Simulation summary

otherwise H-saturated Si(001)(2×1) containing SB steps without rebonding, reaction Si3H8(g) → SiH(SiH3)2* + H* (dissociative adsorption) at two neighbouring atoms of a step's edge (bare Si and bare Si), periodic surface cell, 4.73 nm² by rev-vdW-DF2//r2SCAN+rVV10 (remark: not checked against measurements) → energy of reaction, from isolated reactants to product -2.49 eV
the aqueous cleavage of the Ga-O bond of GaF2(H2O)-OGa(OH)2(H2O) (a cluster model of Ga2O3) by acid hydrolysis with H3O⁺, 3 further explicit waters, etchant at 1 mol/L, hydrolysis by r2SCAN-D4/SMD//B3LYP-D4 (remark: this method missed its lab check; the change with temperature is unreliable; the metal has fewer neighbors than in many solids, so may react far more easily than its film; the metal may hold too few waters; ωB97M-V's barriers on metals are below measured ones; forms with a further bridge, which can be much lower, were left out) → decadic logarithm of the Eyring–Polanyi rate per bond in s⁻¹ at 80 °C with etchant at 1 mol dm⁻³ 6.0, decadic logarithm of the Eyring–Polanyi rate per bond in s⁻¹ at 160 °C with etchant at 1 mol dm⁻³ 7.1